Computed values

We ran RPBE on H at the Σ9 (221)[1-10] symmetric tilt grain boundary in fcc Rh (one solute atom per 0.87 nm²) (remark: the same calculation in r2SCAN missed its lab check) and found that its segregation energy from an interstitial site in bulk Rh (negative if bound) (most stable site) is -0.27 eV.